Computed values

With r²SCAN with semicore states, we obtain for an O atom (bonded to 2 In and 2 Zn at 1.99 to 2.20 Å) in InGaZnO4 (amorphous, low density, 4.75 g/cm³) (defect-free quenched configuration #5) (remark: such values missed their lab check; a learned potential made the glass) an oxygen-17 quadrupolar coupling C_Q of -2.58 MHz.